| compound | space group | method | elastic stiffness constant C33 [GPa] | elastic stiffness constant C44 [GPa] | ν_VRH |
|---|---|---|---|---|---|
| hexagonal W4Ni3 | P6/mmm | GGA-PBEsol | 602.8 | 100.9 | 0.373 |